{"compound": "HfAlC2", "space_group": "P4/mmm, tetragonal", "system": "-2.4% uniaxial strain along [001]", "method": "SCAN", "atomic volume [Å³/atom]": 11.1}
{"compound": "rhombohedral perovskite KNbO3", "system": "+4.5% shear strain between [11-20] and [1-100]", "measured": "unstrained KNbO3 (Amm2): electronic permittivity 4.69, refractive index 2.23", "method": "DFT (PBEsol)", "lowest optical-branch frequency at the BZ center (negative for an imaginary mode) [cm-1]": 99.78, "mean high-frequency relative permittivity": 5.525, "orientationally averaged refractive index in the long-wavelength limit": 2.350}
{"compound": "Y2PtGe", "space_group": "Amm2", "method": "DFT (PBEsol)", "transverse elastic wave velocity in the polycrystal [km s⁻¹]": 2.252, "Debye temperature from elastic constants [K]": 267.9}
{"compound": "VCu2", "space_group": "P6/mmm, hexagonal", "method": "DFT-LDA", "atomic volume [Å³/atom]": 11.4}
{"compound": "pyrite-type SiN2", "method": "WC", "calculated smallest direct gap [eV]": 5.656}
{"compound": "Ba2Ca8ZnCd", "space_group": "I4/mmm, tetragonal", "method": "r2SCAN+SOC", "atomic volume [Å³/atom]": 40.3}
{"compound": "PdNiAs", "space_group": "P-62m, hexagonal", "method": "TM", "ΔE_f [eV per atom]": -0.38}
{"compound": "Al8P4As3Sb", "space_group": "P3m1, trigonal", "system": "-2.25% uniaxial strain along [11-20]", "method": "SevenNet-0 (machine-learned potential)", "atomic volume [Å³/atom]": 22.5}